Calculated properties

formula	system	method	remark	C 1s XPS binding energy referred to the vacuum level of the surface before adsorption and calibrated to a single measured peak [eV]
CH3-functionalized a-SiO2 with 4.1 Si-CH3 sites per nm²	surface C atom (bonded to 3 H, and to F of the adsorbate; 1.4 Å below the adsorbate-free surface's top heavy atom) beside reacted XeF2 (split into Xe (with no bond to the surface), CH3F (with CH3 from the slab, with no bond to the surface) and F (on Si)), coverage 0.69 per nm²	HSE06 ΔSCF on r²SCAN+rVV10 geometries	its lab check passed, but had no case like this; one small patch, and a learned potential made the glass; other products may be lower	291.91